Calculated properties

r2SCAN run on Cu2TiGa (space group F-43m) finished: average QTAIM atomic volume of Cu = 13.7 Å3, average QTAIM atomic volume of Ti = 10.3 Å3, average QTAIM atomic volume of Ga = 15.8 Å3
r2SCAN run on V3PdAu (space group I4mm) finished: bulk modulus B_0 = 155 GPa